Calculated properties

Within PBE0@PBE, Si (silicon) is found to have a calculated band gap of 1.8 eV. When it is measured, the band gap is 1.11 eV (300 K).

Within PBE0@PBE, wurtzite zinc selenide [P6₃mc] is found to have a calculated band gap of 3.2 eV. In experiments on it, the band gap is 2.8 eV (wurtzite).

Within GGA-PBEsol, tetragonal perovskite lead titanate (ε_biax = -2% in the (001) plane) is found to have a calculated band gap of 1.7 eV.

CsO₃Br [R3m] was studied in HSE, where its calculated band gap equals 5.5 eV.